Simulation summary

Task: estimate the GGA-PBEsol result for HfPtIn [P-62m].
Answer: electronic DOS in a window of about ±0.2 eV centered on the Fermi energy 0.281 states/eV per atom

Q: What does GGA-PBEsol give for LuAgMo2O8 [P-3m1]?
A: The lowest zone-center optical phonon frequency (negative if imaginary) is -48.32 cm⁻¹, the mean electronic dielectric constant ε∞ is 3.865, the directionally averaged long-wavelength refractive index is 1.966 and the birefringence (ne − no) is -0.175.

Task: estimate the GGA-PBEsol result for MgCdHgTe3 [C2221] (remark: doubtful).
Answer: mean electronic dielectric constant ε∞ 9.603 and directionally averaged long-wavelength refractive index 3.099

Task: estimate the r2SCAN+D3(BJ) result for Ce2GeCl2 [P-3m1] (at 4 gigapascals).
Answer: calculated electronic band gap 0.00 eV